Task: estimate the DFT (PBEsol) result for zincblende gallium monoarsenide (No. 216).
Answer: effective mass of electrons 0.03 m_e
Experimentally, it has an electron mass of 0.068 m_e (zincblende).